Ca2ScOsO6 (P21/c), (010) surface, 5.6 Å film by r²SCAN+D3(BJ)-ATM (remark: not the ground state) => net spin moment 0.30 μB per atom